DFT results

[DFT-PBE] rhombohedral Pb2SSe [R-3m, rhombohedral], +1.5% uniaxial strain along [0001]: energy relative to the unstrained cell = 0.947 meV/atom, uniaxial stress, positive in tension = 0.760 GPa
[GFN1-xTB (tight binding)] B1 InN, +0.75% shear strain between [110] and [001]: energy relative to the unstrained cell = 0.124 meV/atom, shear stress = 0.378 GPa